First-principles data

Ba3Hf2Se8Sr [Pm] was studied in HSE06 hybrid DFT, where its theoretical band gap equals 2.96 eV. F4MgPd [Cmmm] was studied in PBEsol+DMFT, where its theoretical band gap equals 3.80 eV. Pt2Fe3Si2 [C2/m] was studied in r2SCAN meta-GGA, where its theoretical band gap equals 0.00 eV. A (10-10) film of TiV2 (about 13 Å thick, with Nb for the outermost V) was studied in HSE06 hybrid DFT, where its theoretical band gap equals 0.00 eV. The (110) facet of CuTe4Y5 [I4/m] (6.7 Å slab) was studied in r2SCAN meta-GGA, where its theoretical band gap equals 0.00 eV. The (0001) surface of NpI3 [P63/m] (6.8 Å film) was studied in r2SCAN meta-GGA (remark: not the ground state), where its theoretical band gap equals 1.03 eV. Within HSE06 hybrid DFT, the (110) facet of MoSi6TaW [I4mm] (9.1 Å slab) is found to have a theoretical band gap of 0.00 eV. Within HSE06 hybrid DFT, Co3Cu [R-3m] is found to have a theoretical band gap of 0.00 eV. Within DFT (PBEsol), AgMgSc4Zn2 [C2/m] is found to have a theoretical band gap of 0.00 eV. Within DFT (PBEsol), Ag4Au5Ge [P4/mmm] is found to have a theoretical band gap of 0.00 eV. Within r2SCAN+SOC, the (101) surface of Ca4SnP [P4/mmm] (16.4 Å film) is found to have a theoretical band gap of 0.00 eV. Within r2SCAN meta-GGA, NbSe8TaY2 [C2] is found to have a theoretical band gap of 0.20 eV. Ir4P3SbScTa2Y [Pm] was studied in HSE03, where its theoretical band gap equals 0.86 eV. The (010) facet of AsFe5 [Cmmm] (5.9 Å slab) was studied in PBEsol+DMFT, where its theoretical band gap equals 0.00 eV. The (110) surface of LiMoOsAl [F-43m] (6.4 Å film) was studied in PBEsol+DMFT, where its theoretical band gap equals 0.00 eV. Within HSE06 hybrid DFT, Be2Se3Zn [Cc] is found to have a theoretical band gap of 3.56 eV. A sheet of phosphonium bromide [P4/nmm] (1 monolayer) was studied in GLLB-SC, where its theoretical band gap equals 8.07 eV. Within HSE06+D3(BJ), a sheet of Se2SnZn [P6_3mc] (layer count 3) is found to have a theoretical band gap of 0.35 eV. Ba2Pt2In [C2/c] was studied in HISS, where its theoretical band gap equals 0.00 eV. Within HSE06 hybrid DFT, the (11-20) facet of F6LiPdRb [P312] (7.9 Å slab) is found to have a theoretical band gap of 0.85 eV. Within v2-sregTM, Al2BaPdPt [Cmme] is found to have a theoretical band gap of 0.00 eV. AlAsInSb [P3m1] was studied in N12, where its theoretical band gap equals 0.00 eV. As measured, BN (hexagonal, P63/mmc) has a band gap of 5.9 eV (monolayer, 298 K, approximate value). Within rev-vdW-DF2, a sheet of h-boron nitride (layer count 2) (remark: doubtful: two programs disagree under rev-vdW-DF2) is found to have a theoretical band gap of 4.42 eV. A sheet of I2Mg2Se [R-3m] (layer count 2) was studied in HSE06+D3, where its theoretical band gap equals 3.51 eV. Measurements on UNi2In (Fm-3m) find a band gap of 0 eV (MnCu2Al type, a metal, no gap). Within HSE12s, UNi2In [Fm-3m] is found to have a theoretical band gap of 0.00 eV. The (100) surface of LaCo2Ga5 [Immm] (7.9 Å film) was studied in DFT-LDA, where its theoretical band gap equals 0.00 eV. CsBH4 [F-43m] was studied in DFT-LDA, where its theoretical band gap equals 5.32 eV. Within r2SCAN meta-GGA, the (11-20) facet of AlCuNiZr [P-6m2] (8.3 Å slab) is found to have a theoretical band gap of 0.00 eV. Within r2SCAN meta-GGA, the (10-10) facet of Br3FrRb2 [P-3m1] (17.1 Å slab) is found to have a theoretical band gap of 3.58 eV. Within HSE06 hybrid DFT, AcScTeO6 [P312] is found to have a theoretical band gap of 4.88 eV. Within r2SCAN meta-GGA, AgAu2In2 [Pmmn] is found to have a theoretical band gap of 0.00 eV. GeMgO4Zn [Imma] was studied in HSE06 hybrid DFT, where its theoretical band gap equals 3.93 eV.